Simulation summary

## InGaZnO4 quenched into the amorphous state at 270 K ps⁻¹, O atom (neighbours Ga at 2.07 Å (which has 5 O), In at 2.16 Å (6 O), In at 2.16 Å (6 O), In at 2.19 Å (4 O); 2.85 Å from the defect) at an O vacancy (charge +1; the missing O was bonded to 1 In and 2 Zn; nearest metals Zn at 1.7 Å, In at 1.9 Å, Zn at 2.3 Å, In at 3.3 Å and Zn at 3.3 Å)
LAK on r2SCAN geometries results
remark: a learned potential made the glass; it may ionize in a larger cell; this form is never the stable one in HSE06
s-orbital spin population in the atom's PAW sphere: 0.007 electrons
p contribution to the atom's net spin in its projector augmented-wave (PAW) sphere: 0.047 electrons

## amorphous multicomponent oxide with In, Ga and Zn cations in a mole ratio of 1:2:1, Ga atom (neighbours O at 1.78, 1.79 and 1.89 Å; nearest metal Zn at 2.73 Å; 1.83 Å from the defect) at an O vacancy holding one H (charge 0; as H on metal; the missing O was bonded to 1 In and 2 Ga; nearest metals In at 1.5 Å, Ga at 1.8 Å, Zn at 2.3 Å, Ga at 2.8 Å and Zn at 3.7 Å)
HSE06 on r2SCAN geometries results
remark: a learned potential made the glass; this form is never the stable one in HSE06
s-orbital spin population in the atom's PAW sphere: 0.026 electrons
p contribution to the atom's net spin in its projector augmented-wave (PAW) sphere: 0.066 electrons
l = 2 spin population in the atom's PAW augmentation sphere: 0.017 electrons

## amorphous gallium zinc oxide with an atomic Ga:Zn ratio of 2:1, O atom (neighbours Ga at 1.84 Å (which has 4 O), Ga at 1.87 Å (4 O), Ga at 2.13 Å (4 O); 4.8 Å from the defect) at an O vacancy holding one H (charge 0; as H on metal; the missing O was bonded to 3 Ga; nearest metals Ga at 1.5 Å, Ga at 2.0 Å, Ga at 2.7 Å, Zn at 2.8 Å and Zn at 3.4 Å)
LAK on r2SCAN geometries results
remark: a learned potential made the glass; this form is never the stable one in HSE06
s-orbital spin population in the atom's PAW sphere: 0.016 electrons
p contribution to the atom's net spin in its projector augmented-wave (PAW) sphere: 0.065 electrons

## amorphous gallium zinc oxide with an atomic Ga:Zn ratio of 5:1, O atom (neighbours Ga at 1.86 Å (which has 4 O), Ga at 1.88 Å (4 O), Zn at 1.97 Å (4 O); H at 2.27 Å; 2.27 Å from the defect) at interstitial H (charge 0; as H on metal; nearest metals Zn at 1.8 Å, Zn at 2.3 Å, Ga at 2.5 Å, Ga at 2.9 Å and Ga at 3.1 Å)
LAK on r2SCAN geometries results
remark: a learned potential made the glass; this form is never the stable one in HSE06
s-orbital spin population in the atom's PAW sphere: 0.006 electrons
p contribution to the atom's net spin in its projector augmented-wave (PAW) sphere: 0.104 electrons

## amorphous multicomponent oxide with In, Ga and Zn cations in a mole ratio of 1:1:2, Zn atom (neighbours O at 1.87, 1.88 and 1.91 Å; nearest metal Zn at 2.89 Å; 2.07 Å from the defect) at an O vacancy (charge +1; the missing O was bonded to 1 Ga and 2 Zn; nearest metals Ga at 1.9 Å, Zn at 2.1 Å, Zn at 2.5 Å, Zn at 3.2 Å and Ga at 3.3 Å)
r²SCAN results
remark: a learned potential made the glass; this form is never the stable one in HSE06
s-orbital spin population in the atom's PAW sphere: 0.006 electrons
p contribution to the atom's net spin in its projector augmented-wave (PAW) sphere: 0.015 electrons
l = 2 spin population in the atom's PAW augmentation sphere: 0.010 electrons

## amorphous Ga2O3, O atom (neighbours Ga at 1.80 Å (which has 4 O), Ga at 1.89 Å (4 O), Ga at 2.22 Å (4 O); 2.21 Å from the defect) at an O vacancy (charge +1; the missing O was bonded to 3 Ga; nearest metals Ga at 1.5 Å, Ga at 1.8 Å, Ga at 2.3 Å, Ga at 3.2 Å and Ga at 3.3 Å)
LAK on r2SCAN geometries results
remark: a learned potential made the glass; this form is never the stable one in HSE06
s-orbital spin population in the atom's PAW sphere: 0.006 electrons
p contribution to the atom's net spin in its projector augmented-wave (PAW) sphere: 0.059 electrons

## amorphous gallium zinc oxide with an atomic Ga:Zn ratio of 1:2, H atom (neighbours Ga at 1.55 Å (which has 3 O); nearest O at 2.74 and 2.85 Å) at an O vacancy holding one H (charge 0; as H on metal; the missing O was bonded to 2 Ga and 2 Zn; nearest metals Ga at 1.8 Å, Zn at 2.6 Å, Zn at 2.8 Å, Zn at 3.3 Å and Ga at 3.4 Å)
r²SCAN results
remark: a learned potential made the glass; this form is never the stable one in HSE06
s-orbital spin population in the atom's PAW sphere: 0.002 electrons

## amorphous In-Ga-Zn oxide (In:Ga:Zn = 1:3:2), Ga atom (neighbours O at 1.85, 1.86, 1.91 and 1.94 Å; H at 1.95 Å; nearest metal In at 2.99 Å; 1.92 Å from the defect) at an O vacancy holding one H (charge 0; as H on metal; the missing O was bonded to 2 Ga and 1 Zn; nearest metals Ga at 1.9 Å, Zn at 1.9 Å, Ga at 2.5 Å, Ga at 3.2 Å and In at 3.4 Å)
r²SCAN results
remark: a learned potential made the glass; this form is never the stable one in HSE06
s-orbital spin population in the atom's PAW sphere: 0.004 electrons
p contribution to the atom's net spin in its projector augmented-wave (PAW) sphere: 0.005 electrons
l = 2 spin population in the atom's PAW augmentation sphere: 0.002 electrons

## amorphous indium gallium oxide with an atomic In:Ga ratio of 1:5, O atom (neighbours Ga at 1.88 Å (which has 4 O), Ga at 1.92 Å (3 O), Ga at 1.96 Å (5 O); 2.39 Å from the defect) at an O vacancy (charge +1; the missing O was bonded to 1 In and 2 Ga; nearest metals Ga at 1.5 Å, Ga at 2.5 Å, In at 2.6 Å, In at 3.4 Å and Ga at 3.6 Å)
LAK on r2SCAN geometries results
remark: a learned potential made the glass; this form is never the stable one in HSE06
s-orbital spin population in the atom's PAW sphere: 0.009 electrons
p contribution to the atom's net spin in its projector augmented-wave (PAW) sphere: 0.054 electrons

## amorphous In-Zn oxide (In:Zn = 5:1), H atom (neighbours Zn at 1.70 Å (which has 4 O), In at 2.41 Å (4 O); nearest O at 2.34 and 2.62 Å) at an O vacancy holding two H (charge +1; as two H on metals; the missing O was bonded to 3 In; nearest metals In at 2.1 Å, In at 2.1 Å, In at 2.2 Å, Zn at 3.3 Å and Zn at 3.4 Å)
LAK on r2SCAN geometries results
remark: a learned potential made the glass; the structure isn't a minimum in HSE06; this form is never the stable one in HSE06
s-orbital spin population in the atom's PAW sphere: 0.174 electrons

## amorphous multicomponent oxide with In, Ga and Zn cations in a mole ratio of 3:1:2, In atom (neighbours O at 2.16, 2.18, 2.19, 2.21, 2.29 and 2.36 Å; nearest metal In at 3.32 Å; 5.32 Å from the defect) at an O vacancy (charge +1; the missing O was bonded to 1 In and 2 Zn; nearest metals In at 2.0 Å, Zn at 2.1 Å, Zn at 2.2 Å, In at 3.3 Å and Ga at 3.5 Å)
LAK on r2SCAN geometries results
remark: a learned potential made the glass; this form is never the stable one in HSE06
s-orbital spin population in the atom's PAW sphere: 0.001 electrons
p contribution to the atom's net spin in its projector augmented-wave (PAW) sphere: 0.000 electrons
l = 2 spin population in the atom's PAW augmentation sphere: 0.000 electrons

## amorphous gallium zinc oxide with an atomic Ga:Zn ratio of 1:1, H atom (neighbours Ga at 1.61 Å (which has 3 O), Zn at 1.86 Å (3 O); nearest O at 2.63 and 2.66 Å) at an O vacancy holding one H (charge 0; as H on metal; the missing O was bonded to 2 Ga and 2 Zn; nearest metals Ga at 1.8 Å, Ga at 1.8 Å, Zn at 2.3 Å, Zn at 2.3 Å and Zn at 3.5 Å)
HSE06 on r2SCAN geometries results
remark: a learned potential made the glass; this form is never the stable one in HSE06
s-orbital spin population in the atom's PAW sphere: 0.018 electrons

## amorphous gallium zinc oxide with an atomic Ga:Zn ratio of 1:5, O atom (neighbours Zn at 1.98 Å (which has 4 O), Zn at 2.04 Å (3 O), Zn at 2.06 Å (4 O), Zn at 2.09 Å (4 O); 3.1 Å from the defect) at an O vacancy holding one H (charge 0; as H on metal; the missing O was bonded to 2 Ga and 1 Zn; nearest metals Ga at 1.9 Å, Ga at 2.0 Å, Ga at 2.5 Å, Zn at 2.5 Å and Zn at 3.1 Å)
r²SCAN results
remark: a learned potential made the glass; this form is never the stable one in HSE06
s-orbital spin population in the atom's PAW sphere: 0.011 electrons
p contribution to the atom's net spin in its projector augmented-wave (PAW) sphere: 0.134 electrons

## amorphous multicomponent oxide with In, Ga and Zn cations in a mole ratio of 5:1:3, O atom (neighbours Ga at 1.84 Å (which has 3 O), Zn at 2.03 Å (4 O), Zn at 2.11 Å (4 O), In at 2.32 Å (5 O); 2.86 Å from the defect) at an O vacancy (charge +1; the missing O was bonded to 2 In, 1 Ga and 1 Zn; nearest metals Ga at 2.1 Å, In at 2.2 Å, In at 2.5 Å, Zn at 2.5 Å and In at 3.5 Å)
HSE06 on r2SCAN geometries results
remark: a learned potential made the glass; the structure isn't a minimum in HSE06; it may ionize in a larger cell; this form is never the stable one in HSE06
s-orbital spin population in the atom's PAW sphere: 0.008 electrons
p contribution to the atom's net spin in its projector augmented-wave (PAW) sphere: 0.050 electrons

## amorphous indium gallium oxide with an atomic In:Ga ratio of 1:2, Ga atom (neighbours O at 1.86, 1.87, 1.88, 1.94 and 2.35 Å; nearest metal Ga at 3.10 Å; 2.8 Å from the defect) at interstitial H (charge 0; as H on metal; nearest metals Ga at 2.0 Å, Ga at 2.7 Å, Ga at 2.8 Å, Ga at 3.0 Å and Ga at 3.1 Å)
r²SCAN results
remark: a learned potential made the glass; this form is never the stable one in HSE06
s-orbital spin population in the atom's PAW sphere: -0.001 electrons
p contribution to the atom's net spin in its projector augmented-wave (PAW) sphere: -0.001 electrons
l = 2 spin population in the atom's PAW augmentation sphere: 0.000 electrons

## amorphous multicomponent oxide with In, Ga and Zn cations in a mole ratio of 1:4:1, O atom (neighbours Ga at 1.88 Å (which has 5 O), Ga at 1.89 Å (4 O), Ga at 1.90 Å (3 O); 2.93 Å from the defect) at an O vacancy (charge +1; the missing O was bonded to 1 In and 2 Ga; nearest metals Ga at 1.8 Å, Ga at 2.0 Å, In at 3.1 Å, Ga at 3.2 Å and Zn at 3.3 Å)
HSE06 on r2SCAN geometries results
remark: a learned potential made the glass; this form is never the stable one in HSE06
s-orbital spin population in the atom's PAW sphere: 0.007 electrons
p contribution to the atom's net spin in its projector augmented-wave (PAW) sphere: 0.038 electrons

## amorphous multicomponent oxide with In, Ga and Zn cations in a mole ratio of 2:3:1, O atom (neighbours Ga at 1.86 Å (which has 4 O), Ga at 1.88 Å (3 O), In at 2.27 Å (6 O); 3.26 Å from the defect) at an O vacancy (charge +1; the missing O was bonded to 2 Ga and 1 Zn; nearest metals Ga at 1.8 Å, Zn at 2.1 Å, Ga at 2.2 Å, Zn at 2.8 Å and Ga at 3.2 Å)
LAK on r2SCAN geometries results
remark: a learned potential made the glass; it may ionize in a larger cell; this form is never the stable one in HSE06
s-orbital spin population in the atom's PAW sphere: 0.007 electrons
p contribution to the atom's net spin in its projector augmented-wave (PAW) sphere: 0.052 electrons

## amorphous indium gallium oxide with an atomic In:Ga ratio of 1:1, In atom (neighbours O at 2.06, 2.11, 2.20, 2.23 and 2.43 Å; nearest metal Ga at 3.08 Å; 2.0 Å from the defect) at an O vacancy (charge +1; the missing O was bonded to 2 In and 1 Ga; nearest metals In at 1.9 Å, In at 2.0 Å, Ga at 2.3 Å, Ga at 3.6 Å and Ga at 3.6 Å)
r²SCAN results
remark: a learned potential made the glass; this form is never the stable one in HSE06
s-orbital spin population in the atom's PAW sphere: 0.032 electrons
p contribution to the atom's net spin in its projector augmented-wave (PAW) sphere: 0.031 electrons
l = 2 spin population in the atom's PAW augmentation sphere: 0.008 electrons

## amorphous multicomponent oxide with In, Ga and Zn cations in a mole ratio of 5:1:6, In atom (neighbours O at 2.04, 2.10, 2.13, 2.15 and 2.28 Å; nearest metal Zn at 2.91 Å; 2.52 Å from the defect) at interstitial H (charge 0; as H on metal; nearest metals Zn at 1.7 Å, In at 2.5 Å, Zn at 3.1 Å, In at 3.1 Å and In at 3.3 Å)
LAK on r2SCAN geometries results
remark: a learned potential made the glass; the structure isn't a minimum in HSE06; this form is never the stable one in HSE06
s-orbital spin population in the atom's PAW sphere: -0.004 electrons
p contribution to the atom's net spin in its projector augmented-wave (PAW) sphere: 0.001 electrons
l = 2 spin population in the atom's PAW augmentation sphere: 0.005 electrons

## amorphous In-Ga-Zn oxide (In:Ga:Zn = 1:1:4), O atom (neighbours Zn at 2.00 Å (which has 4 O), Zn at 2.07 Å (4 O), In at 2.09 Å (5 O), In at 2.19 Å (6 O); 3.06 Å from the defect) at an O vacancy (charge +1; the missing O was bonded to 1 In, 1 Ga and 1 Zn; nearest metals In at 1.9 Å, Zn at 2.2 Å, Ga at 2.8 Å, Zn at 3.1 Å and Zn at 3.3 Å)
HSE06 on r2SCAN geometries results
remark: a learned potential made the glass; it may ionize in a larger cell; this form is never the stable one in HSE06
s-orbital spin population in the atom's PAW sphere: 0.008 electrons
p contribution to the atom's net spin in its projector augmented-wave (PAW) sphere: 0.047 electrons

## amorphous In-Ga-Zn oxide (In:Ga:Zn = 4:2:3), In atom (neighbours O at 2.08, 2.08, 2.10, 2.14 and 2.22 Å; nearest metal Zn at 2.97 Å; 3.18 Å from the defect) at interstitial H (charge 0; as H on metal; nearest metals Zn at 1.7 Å, In at 2.4 Å, Zn at 3.0 Å, In at 3.2 Å and Zn at 3.2 Å)
HSE06 on r2SCAN geometries results
remark: a learned potential made the glass; the structure isn't a minimum in HSE06; this form is never the stable one in HSE06
s-orbital spin population in the atom's PAW sphere: -0.001 electrons
p contribution to the atom's net spin in its projector augmented-wave (PAW) sphere: -0.001 electrons
l = 2 spin population in the atom's PAW augmentation sphere: 0.000 electrons

## amorphous multicomponent oxide with In, Ga and Zn cations in a mole ratio of 2:1:2, In atom (neighbours O at 2.08, 2.08, 2.10 and 2.11 Å; nearest metal Zn at 3.23 Å; 4.71 Å from the defect) at an O vacancy (charge +1; the missing O was bonded to 1 In, 1 Ga and 1 Zn; nearest metals Ga at 1.7 Å, Zn at 1.9 Å, In at 2.1 Å, Zn at 3.3 Å and In at 3.4 Å)
LAK on r2SCAN geometries results
remark: a learned potential made the glass; this form is never the stable one in HSE06
s-orbital spin population in the atom's PAW sphere: 0.004 electrons
p contribution to the atom's net spin in its projector augmented-wave (PAW) sphere: 0.003 electrons
l = 2 spin population in the atom's PAW augmentation sphere: 0.001 electrons

## amorphous multicomponent oxide with In, Ga and Zn cations in a mole ratio of 3:1:1, In atom (neighbours O at 2.08, 2.13, 2.19, 2.22, 2.27 and 2.40 Å; nearest metal Ga at 3.08 Å; 4.6 Å from the defect) at an O vacancy holding two H (charge +1; as two H on metals; the missing O was bonded to 1 In and 3 Zn; nearest metals Zn at 2.0 Å, Zn at 2.1 Å, In at 2.2 Å, Zn at 2.8 Å and Zn at 3.3 Å)
LAK on r2SCAN geometries results
remark: a learned potential made the glass; the structure isn't a minimum in HSE06; this form is never the stable one in HSE06
s-orbital spin population in the atom's PAW sphere: -0.002 electrons
p contribution to the atom's net spin in its projector augmented-wave (PAW) sphere: -0.001 electrons
l = 2 spin population in the atom's PAW augmentation sphere: 0.002 electrons

## amorphous multicomponent oxide with In, Ga and Zn cations in a mole ratio of 2:1:3, O atom (neighbours Ga at 1.86 Å (which has 3 O), Ga at 1.88 Å (4 O), In at 2.13 Å (5 O), In at 2.49 Å (5 O); 3.24 Å from the defect) at an O vacancy holding one H (charge 0; as H on metal; the missing O was bonded to 1 In and 3 Zn; nearest metals Zn at 1.9 Å, Zn at 2.2 Å, In at 2.2 Å, Zn at 2.4 Å and Zn at 3.2 Å)
HSE06 on r2SCAN geometries results
remark: a learned potential made the glass; it may ionize in a larger cell; this form is never the stable one in HSE06
s-orbital spin population in the atom's PAW sphere: 0.009 electrons
p contribution to the atom's net spin in its projector augmented-wave (PAW) sphere: 0.040 electrons

## amorphous In-Ga-Zn oxide (In:Ga:Zn = 1:3:6), Ga atom (neighbours O at 1.83, 1.83 and 1.90 Å; nearest metal Zn at 2.79 Å; 1.55 Å from the defect) with the most spin in its sphere at an O vacancy (charge +1; the missing O was bonded to 1 Ga and 3 Zn; nearest metals Ga at 1.6 Å, Zn at 2.0 Å, Zn at 2.0 Å, Zn at 2.6 Å and Zn at 3.5 Å)
HSE06 on r2SCAN geometries results
remark: a learned potential made the glass; this form is never the stable one in HSE06
s-orbital spin population in the atom's PAW sphere: 0.091 electrons
p contribution to the atom's net spin in its projector augmented-wave (PAW) sphere: 0.117 electrons
l = 2 spin population in the atom's PAW augmentation sphere: 0.010 electrons

## amorphous multicomponent oxide with In, Ga and Zn cations in a mole ratio of 2:1:1, In atom (neighbours O at 2.08, 2.13, 2.16, 2.19 and 2.19 Å; nearest metal Zn at 3.12 Å; 4.81 Å from the defect) at an O vacancy (charge +1; the missing O was bonded to 1 In and 2 Ga; nearest metals Ga at 1.8 Å, In at 2.0 Å, Ga at 2.2 Å, Zn at 3.4 Å and In at 3.6 Å)
LAK on r2SCAN geometries results
remark: a learned potential made the glass; this form is never the stable one in HSE06
s-orbital spin population in the atom's PAW sphere: 0.004 electrons
p contribution to the atom's net spin in its projector augmented-wave (PAW) sphere: 0.002 electrons
l = 2 spin population in the atom's PAW augmentation sphere: 0.000 electrons

## amorphous indium zinc oxide with an atomic In:Zn ratio of 1:1, O atom (neighbours Zn at 1.98 Å (which has 4 O), In at 2.18 Å (6 O), In at 2.19 Å (5 O), Zn at 2.29 Å (4 O); 2.3 Å from the defect) at interstitial H (charge 0; as H on metal; nearest metals Zn at 1.7 Å, Zn at 1.8 Å, In at 3.0 Å, In at 3.1 Å and Zn at 3.2 Å)
LAK on r2SCAN geometries results
remark: a learned potential made the glass; the structure isn't a minimum in HSE06; this form is never the stable one in HSE06
s-orbital spin population in the atom's PAW sphere: 0.004 electrons
p contribution to the atom's net spin in its projector augmented-wave (PAW) sphere: 0.125 electrons

## amorphous In-Ga oxide (In:Ga = 3:1), In atom (neighbours O at 2.03, 2.03, 2.10 and 2.13 Å; nearest metal Ga at 3.12 Å; 5.31 Å from the defect) at an O vacancy (charge +1; the missing O was bonded to 2 In and 1 Ga; nearest metals Ga at 2.0 Å, In at 2.3 Å, In at 2.4 Å, Ga at 2.9 Å and In at 3.5 Å)
LAK on r2SCAN geometries results
remark: a learned potential made the glass; it may ionize in a larger cell; this form is never the stable one in HSE06
s-orbital spin population in the atom's PAW sphere: 0.006 electrons
p contribution to the atom's net spin in its projector augmented-wave (PAW) sphere: 0.001 electrons
l = 2 spin population in the atom's PAW augmentation sphere: 0.001 electrons